Computed values

[PBEsol] RuNi8 (#139), (101) surface plane, 12.7 Å film: work function φ = 4.95 eV
[PBEsol+SOC] FeCo4Al5 (#123): density of states within about 0.2 eV of the Fermi energy = 0.485 states/eV per atom, largest local magnetic moment (spin contribution) = 0.343 μB, largest absolute orbital contribution to an atom's magnetic moment = 0.017 μB
[HSE12s] BiBO3 (P21/c), Se substituting for O (site 1 of 3), 1 in 24: calculated maximum bandgap in the neighbourhood of the Fermi energy = 4.281 eV, calculated occupied-unoccupied gap = 4.281 eV
[SevenNet-0 (machine-learned potential)] CrRh3 (#221), substitutional Cu on the Cr site, 1 in 8: substitution energy E_sub = 0.83 eV
[MACE-MPA-0 (machine-learned potential)] Gd2CuPtAl8Ge4 (#12): B_0 = 80 GPa
[r²SCAN] FePt2Ni, (100) film, about 9 Å thick, with Co for the outermost Fe: work function φ = 5.04 eV
[HSE06] Pd8AuIn2 (Immm), (001) surface, 6.0 Å film (remark: doubtful: it includes the strain energy of another functional's geometry): E_surf = 1.44 J/m²
[HSE06] ordered Sn0.125Ge0.875Se0.125Te0.875 (#1): calculated maximum bandgap in the neighbourhood of the Fermi energy = 0.457 eV, calculated occupied-unoccupied gap = 0.457 eV
[r²SCAN] ordered Hf1.5Ti0.5MoC2N (#5) (remark: doubtful: the cell and its end members may not have kept one structure): energy of mixing ΔE_mix (reference states: Hf2MoC2N and Ti2MoC2N, both in space group Imm2) = 2.277 meV per atom
[r2SCAN+D3(BJ)-ATM] TiGa2Al3 (#115): average volume per atom = 16.4 Å^3/atom
[PBEsol] TaRhCoZn (F-43m), neutral Zn vacancy, 32-atom cell: density of states within about 0.4 eV of the Fermi energy = 0.718 states/eV per atom, net spin magnetization integrated over the cell = 0.000 μB, largest local magnetic moment (spin contribution) = 0.000 μB
[r2SCAN+SOC] NbPtSi (#62), (010) surface plane, 3.8 Å film: calculated band gap = 0.00 eV
[PBEsol] thallium oxychloride, substitutional S on the Cl site in a sheet, 1 in 8 (remark: doubtful): ionization potential (IP) = 7.19 eV
[PET-MAD-S 1.6 (machine-learned potential)] BaIrGe (#198), (001) surface plane, 6.7 Å film: E_surf = 0.97 J/m²
[SOGGA] ordered Hf1.5Ti0.5Pd (#99), neutral vacant Pd site (8-fold site), 24-atom cell: density of states within about 0.4 eV of the Fermi energy = 0.781 states/eV per atom
[LDA] CaGeN (P4/nmm), neutral Ge vacancy, 24-atom cell, from the pure elements (remark: doubtful: it includes the strain energy of another functional's geometry): E_f = 2.06 eV